Simulation summary

r2SCAN run on In2Ga2Al3P7 in P1, neutral In_Ga (site 2 of 2), 28-atom cell, chemical potentials of the pure elements finished: formation energy = 0.32 eV